Computed values

LAK on r2SCAN geometries predicts that a Ga atom (bonded to 4 O at 1.79 to 1.86 Å) in amorphous InGaZnO₄ with a low mass density of 5.53 g cm⁻³ (sample 7, generated by quenching, no defect introduced) (remark: such values missed their lab check; a learned potential made the glass; the sign means little, as η is near 1) has a nuclear quadrupole coupling constant C_Q of ⁷¹Ga of 18.6 MHz.

r2SCAN on r2SCAN+rVV10 geometries predicts that a C atom (in C3H10HfNO2; bonded to 3 H and N) of the adsorbed product of the step O-Hf(NEtMe)2(OH)* + H2O → O-Hf(NEtMe)(OH)2* + HNEtMe (earlier: Hf(NEtMe)4 binds at O-H and loses NEtMe as HNEtMe, then H2O replaces the grafted group's NEtMe with OH, releasing HNEtMe) on α-cristobalite SiO2(101) with 4.9 single silanols per nm² (coverage 0.61 per nm²) (remark: the product may have lower forms) has a Bader charge on C in the ground state of 0.33 e, a C Bader charge (core-hole state, incl. hole charge) of -0.74 e and an increase in the adsorbate's Bader electron population with the core hole (an overestimate of the charge transfer) of 0.09.

transition-state theory on r2SCAN+rVV10 predicts that the reaction O-H* + HfCl4 → O-HfCl3* + HCl at a full inhibitor layer of 2,2,6,6-tetramethyl-3,5-heptanedione (enol) (bound by Hthd + OH* → C11H19O2* + H2O; 1.7 per nm²), less one molecule per cell, on amorphous HfO₂ with 6.7×10¹⁴ OH/cm² (1.19 nm² surface unit cell, gas-phase pressure of 10 Pa) (remark: not checked against measurements; an unconfirmed saddle; one patch of a glass that a learned potential made; with estimated vibrations) has a log10(net TOF / s⁻¹) at 150 °C, without competing reactions of 1.7, a log10(net TOF / s⁻¹) at 250 °C, without competing reactions of 4.0 and a log10(net TOF / s⁻¹) at 350 °C, without competing reactions of 4.1.

harmonic transition-state theory on RPBE//rev-vdW-DF2 predicts that CH₂CHCHCH₂* + O* → CH₂CHCHCH* + OH* on Ru(101̄5) has a log10 of the forward rate constant in s⁻¹ at 200 °C, per site at unit coverages of -9.2, a log10 of the forward rate constant in s⁻¹ at 300 °C, per site at unit coverages of -5.4, a log10 of the forward rate constant in s⁻¹ at 400 °C, per site at unit coverages of -2.7 and a log10 of the backward rate constant in site⁻¹ s⁻¹ at 300 °C and unit coverages of 2.4.

harmonic transition-state theory on rev-vdW-DF2 gives the reaction MoO2(C2H5)Cl* → MoO2(C2H4)Cl* + H* on Mo(110) (remark: this method missed its lab check on barriers) a 200 °C forward rate constant, log10(k/s⁻¹) of 6.6, a 300 °C forward rate constant, log10(k/s⁻¹) of 7.7, a 400 °C forward rate constant, log10(k/s⁻¹) of 8.4 and a log10 of the backward rate constant in site⁻¹ s⁻¹ at 300 °C and unit coverages of 1.3.